Compound & Case & Functional & Remark & Hf 4f7/2 binding energy shift relative to the substrate peak [eV] & ΔBE_initial(Hf 4f7/2) vs. substrate peak [eV] & Final-state term of ΔEB(Hf 4f7/2) relative to the substrate peak [eV] \\
\hline
bare monoclinic HfO2(-111) & surface Hf atom (bonded to 6 O, and to F of the adsorbate; 1.3 Å below the adsorbate-free surface's top heavy atom) beside reacted SiMe3F (split into C3H9Si (on O) and F (on Hf)), coverage 0.76 per nm² & r2SCAN ΔSCF on r2SCAN+rVV10 geometries & its lab check passed, but had no case like this; other products may be lower; less sure for a transition metal in a compound & 0.09 & -0.08 & 0.17 \\